Simulation summary

DFT-r2SCAN predicts that a cubic AlPd6Y12(411) slab (space group Im-3, No. 204) has a surface energy of 1.25 J/m².